Formula & System & Functional & Remark & Thermodynamic energy threshold E_thr at 0 K [eV] \\
\hline
the gas-phase dissociative electron attachment e⁻ + Sc(OH)(OEt)2 → Sc(OH)(OEt)⁻ + OEt & - & PBE0-D3(BJ)//ωB97X-D3(BJ) & not checked against measurements; a structure keeps a stray imaginary mode & 4.10 \\
gas-phase dissociative electron attachment e⁻ + P(NH2)(OtBu)2 → P(OtBu)2 + NH2⁻ & - & B2GP-PLYP-D3(BJ)//ωB97X-D3(BJ) & not checked against measurements & 2.86 \\
gas-phase dissociative ionization e⁻ + SeCl(NEt2) → SeCl + NEt2⁺ (rearranged) + 2 e⁻ & - & r2SCAN-D4//ωB97X-D3(BJ) & not checked against measurements & 7.43 \\
gas-phase dissociative ionization e⁻ + PCl2(SMe) → PCl2 + SMe⁺ (rearranged) + 2 e⁻ & - & CCSD(T)//ωB97X-D3(BJ) & not checked against measurements & 10.53 \\
gas-phase ion-pair formation e⁻ + Mn(OH)(Me-amd) → Mn(OH)⁺ + Me-amd⁻ + e⁻ & Me-amd: N,N'-dimethylacetamidinato & ωB97M-V//ωB97X-D3(BJ) & not checked against measurements & 9.57 \\
gas-phase dissociative electron attachment e⁻ + VCl3(OtBu) → VCl2(OtBu)⁻ + Cl & - & ωB97M-V//ωB97X-D3(BJ) & not checked against measurements & 0.85 \\
the gas-phase dissociative ionization e⁻ + Y(NMe2)2(OH) → Y(NMe2)(OH)⁺ + NMe2 + 2 e⁻ & - & ωB97M-V//ωB97X-D3(BJ) & not checked against measurements & 8.82 \\
gas-phase dissociative ionization e⁻ + NbF5(NHMe2) → NbF4(NHMe2)⁺ + F + 2 e⁻ & - & r2SCAN-D4//ωB97X-D3(BJ) & not checked against measurements & 12.37 \\
gas-phase dissociative electron attachment e⁻ + Zr(NMe2)3(O2CH) → Zr(NMe2)2(O2CH) + NMe2⁻ & - & B2GP-PLYP-D3(BJ)//ωB97X-D3(BJ) & not checked against measurements & 3.47 \\
gas-phase dissociative ionization e⁻ + VCp(OH) → VCp + OH⁺ + 2 e⁻ & - & r2SCAN-D4//ωB97X-D3(BJ) & not checked against measurements & 18.40 \\
gas-phase ion-pair formation e⁻ + NbCl5(SMe2) → NbCl4(SMe2)⁺ + Cl⁻ + e⁻ & - & B2GP-PLYP-D3(BJ)//ωB97X-D3(BJ) & not checked against measurements & 6.58 \\
gas-phase dissociative electron attachment e⁻ + S(NHMe)(NEtMe) → S(NEtMe)⁻ + NHMe & - & CCSD(T)//ωB97X-D3(BJ) & not checked against measurements & 0.98 \\
gas-phase ion-pair formation e⁻ + Mo(CO)5(NMe3) → Mo(CO)4(NMe3)⁻ + CO⁺ + e⁻ & - & PBE0-D3(BJ)//ωB97X-D3(BJ) & not checked against measurements & 14.41 \\
gas-phase DEA reaction WClBr₄ + e⁻ → WClBr₃ + Br⁻ & - & CCSD(T)//ωB97X-D3(BJ) & not checked against measurements; some of this molecule's thresholds have a large triples correction & -1.24 \\
gas-phase ion-pair formation e⁻ + SnMe(NMe2) → SnMe⁻ + NMe2⁺ (rearranged) + e⁻ & - & PBE0-D3(BJ)//ωB97X-D3(BJ) & not checked against measurements & 7.56 \\
gas-phase ion-pair formation e⁻ + Ni(EtCp)H → NiH⁺ + EtCp⁻ + e⁻ & - & CCSD(T)//ωB97X-D3(BJ) & not checked against measurements & 10.01 \\